First-principles data

Q: What does r2SCAN give for MnCuGe (space group F$\bar{4}$3m, cubic)?
A: The compression modulus is 103 GPa.

Q: What does r2SCAN give for ZrTi$_{5}$C$_{6}$ (space group C2/m, monoclinic)?
A: The compression modulus is 254 GPa.

Task: estimate the r2SCAN+U result for MnZrO$_{3}$ (space group R$\bar{3}$, rhombohedral).
Answer: compression modulus 156 GPa

Task: estimate the r2SCAN result for Sc$_{3}$N (space group R3m, rhombohedral).
Answer: compression modulus 89 GPa

Q: What does r2SCAN give for CoPd14Tl5BH4 (space group P4/m)?
A: The compression modulus is 145 GPa.

Q: What does r2SCAN+rVV10 give for rhombohedral Ca₂CrSiO₇·3H₂O (space group R3)?
A: The compression modulus is 69 GPa.

Q: What does r2SCAN+U give for CuBe$_{4}$O$_{5}$ (space group P$\bar{4}$m2, tetragonal)?
A: The compression modulus is 212 GPa.

Task: estimate the r2SCAN+rVV10 result for SbI$_{2}$Cl (space group P2$_{1}$, monoclinic).
Answer: compression modulus 9 GPa

Q: What does r2SCAN give for YCuGa$_{4}$ (space group Cmcm, orthorhombic)?
A: The compression modulus is 86 GPa.

Q: What does r2SCAN+U give for tetravanadium heptoxide (space group P$\bar{1}$, triclinic)?
A: The compression modulus is 217 GPa.

Task: estimate the r2SCAN result for YThFe$_{4}$B$_{4}$ (space group P4/mmm, tetragonal).
Answer: compression modulus 151 GPa

Q: What does r2SCAN+rVV10 give for Sn3Sb2Te6 (space group R-3m)?
A: The compression modulus is 37 GPa.

Task: estimate the r2SCAN result for calcite-type ytterbium orthoborate.
Answer: compression modulus 152 GPa

Q: What does r2SCAN give for SrI2 (space group Pbca)?
A: The compression modulus is 19 GPa.

Q: What does r2SCAN give for Co$_{2}$GeS$_{4}$ (space group Pmn2$_{1}$, orthorhombic)?
A: The compression modulus is 41 GPa.

Task: estimate the r2SCAN result for LaCo$_{2}$Cu$_{3}$ (space group Cmmm, orthorhombic).
Answer: compression modulus 112 GPa

Q: What does r2SCAN give for Y$_{3}$BO$_{3}$N$_{2}$ (space group Pmmm, orthorhombic)?
A: The compression modulus is 120 GPa.

Q: What does r2SCAN+U give for Mn$_{2}$O(AsO$_{4}$) (space group C2/c, monoclinic)?
A: The compression modulus is 108 GPa.

Task: estimate the r2SCAN result for Ba3Zn3Sc2S9 (space group C2/c) (no spin).
Answer: compression modulus 45 GPa

Q: What does PBEsol give for CoNiPd$_{4}$Si$_{3}$ (space group Amm2, orthorhombic)?
A: The compression modulus is 198 GPa.

Task: estimate the r2SCAN+U result for Cu2As2O7 (space group C2/m).
Answer: compression modulus 92 GPa

Task: estimate the r2SCAN+U result for Ti$_{3}$RuO$_{8}$ (space group Cm, monoclinic).
Answer: compression modulus 236 GPa

Task: estimate the r2SCAN result for VCrCo$_{2}$Si$_{2}$ (space group Pmc2$_{1}$, orthorhombic).
Answer: compression modulus 176 GPa

Task: estimate the r2SCAN result for MnFe$_{5}$ (space group F$\bar{4}$3m, cubic).
Answer: compression modulus 183 GPa